{"formula": "Fe4 Sb4 Sc1 Ti3", "sg": "No. 215", "xc": "r²SCAN", "formation energy from the elements [eV/atom]": -0.37}
{"formula": "monolayer WSe2 on Zn(0001)", "xc": "r2SCAN+rVV10 with HSE06 band edges", "remark": "this method failed a lab check: a barrier's change between two contacts, against spectra", "Schottky barrier height for electrons [eV]": 0.767, "Schottky barrier height for holes [eV]": 0.982}
{"formula": "cubic CeO2(111) on top of trigonal La2O3(0001)", "xc": "r2SCAN+rVV10", "work of separation [J/m^2]": 2.13, "minimum atom–atom distance between film and substrate [Å]": 2.36, "interface dipole potential [eV]": 0.956}
{"formula": "orthorhombic Ni2Si(001) on top of hexagonal K3Sb(10-11)", "xc": "r2SCAN+rVV10", "minimum atom–atom distance between film and substrate [Å]": 2.59, "interface dipole potential [eV]": 3.37}
{"formula": "V2WCo", "sg": "P4/mmm", "xc": "r²SCAN", "V/N [Å³/atom]": 13.3}
{"formula": "orthorhombic GdAlO3(001)/rhombohedral LaAlO3(11-20) heterostructure", "xc": "r2SCAN+rVV10 with HSE06 band edges", "remark": "4f levels left out", "Ev(GdAlO3) - Ev(LaAlO3) [eV]": 0.0657, "Ec(GdAlO3) - Ec(LaAlO3) [eV]": 1.66}
{"formula": "A15 Nb3In", "xc": "r²SCAN", "volumetric mass density [g/cm³]": 8.75, "decomposition energy (negative if stable) [meV/atom]": 33, "energy of cohesion [eV/atom]": 5.48, "electronic DOS g(EF) [per eV per atom]": 1.62}
{"formula": "WSSe/ZrSe2 heterobilayer", "xc": "r2SCAN+rVV10", "E_bind [meV Å⁻²]": 15.9, "interlayer separation [Å]": 3.47, "interface dipole energy [eV]": -0.115}
{"formula": "Be1 O7 Si2 Sr2", "sg": "No. 136", "xc": "r²SCAN", "strain ε of the best symmetry-retaining coincidence lattice with Si(001) [%]": 2.2, "misfit strain for the best simple symmetry-preserving match to Si(001) [%]": 2.2, "misfit strain for the best simple lattice match to Si(001) [%]": 2.2}
{"formula": "Al1 Zr3", "sg": "No. 221", "xc": "r²SCAN", "calculated bandgap energy [eV]": 0.00, "experiment": "band gap 0 eV (a metal, no gap)"}
{"formula": "tetragonal LaOBr(001) on top of tetragonal ThOTe(001)", "xc": "r2SCAN+rVV10", "work of separation [J/m^2]": 0.436, "minimum atom–atom distance between film and substrate [Å]": 3.69, "interface dipole potential [eV]": 0.000896}
{"formula": "cubic BaO(100)/hexagonal WS2(0001) heterostructure", "xc": "r2SCAN+rVV10 with HSE06 band edges", "Ev(BaO) - Ev(WS2) [eV]": 0.311, "Ec(BaO) - Ec(WS2) [eV]": 2.03}
{"formula": "RhVO4 (rhodium vanadate)", "sg": "No. 109", "xc": "HSE", "calculated minimum direct energy gap [eV]": 1.38}
{"formula": "hexagonal Ti(10-10)/orthorhombic LaRhO3(110) stack", "xc": "r2SCAN+rVV10 with HSE06 band edges", "remark": "this method failed a lab check: a barrier's change between two metals on one substrate", "Schottky barrier height for electrons [eV]": 0.280, "Schottky barrier height for holes [eV]": 1.87}
{"formula": "orthorhombic BaI2(100) on top of rosiaite-type PbSb2O6(10-12)", "xc": "r2SCAN+rVV10", "work of separation [J/m^2]": 0.826, "minimum atom–atom distance between film and substrate [Å]": 2.66, "interface dipole potential [eV]": 1.10}
{"formula": "cubic TiN(100) on top of orthorhombic SiSe2(010)", "xc": "r2SCAN+rVV10", "remark": "this method failed a lab check: work of separation", "work of separation [J/m^2]": 0.501}
{"formula": "Pnma SrGd2O4(001) on Ibam Na3AgO2(112)", "xc": "r2SCAN+rVV10", "work of separation [J/m^2]": 0.999, "minimum atom–atom distance between film and substrate [Å]": 2.27, "interface dipole potential [eV]": 1.13}
{"formula": "Ta3 Ti1 W4", "sg": "No. 229", "xc": "r²SCAN", "formation energy from the elements [eV/atom]": -0.04}
{"formula": "cubic GaSb(110) on top of cubic Mg2Sn(110), coincidence cell 3", "xc": "r2SCAN+rVV10", "work of separation [J/m^2]": 0.833, "minimum atom–atom distance between film and substrate [Å]": 2.71, "interface dipole potential [eV]": 0.310}
{"formula": "cubic CaS(100)/tetragonal CdGeAs2(100) heterostructure", "xc": "r2SCAN+rVV10 with HSE06 band edges", "Ev(CaS) - Ev(CdGeAs2) [eV]": -1.88, "Ec(CaS) - Ec(CdGeAs2) [eV]": 1.06}
{"formula": "PtSeS/PtS2 heterobilayer", "xc": "r2SCAN+rVV10 with HSE06 band edges", "remark": "this method failed a lab check: barrier for holes", "Ev(PtS2) - Ev(PtSeS) [eV]": -0.183}
{"formula": "trigonal SiO2(10-10)/hexagonal AlN(10-10) heterostructure, coincidence cell 2", "xc": "r2SCAN+rVV10 with HSE06 band edges", "Ev(SiO2) - Ev(AlN) [eV]": -2.17, "Ec(SiO2) - Ec(AlN) [eV]": 0.0531}
{"formula": "Pbcn Mo2C(010) on P42/mnm TiO2(110), fit 2", "xc": "r2SCAN+rVV10", "remark": "this method failed a lab check: work of separation", "work of separation [J/m^2]": 2.05}
{"formula": "Fm-3m BaF2(110) on P42/mnm ZnF2(110)", "xc": "r2SCAN+rVV10 with HSE06 band edges", "Ev(BaF2) - Ev(ZnF2) [eV]": 0.0543, "Ec(BaF2) - Ec(ZnF2) [eV]": 2.74}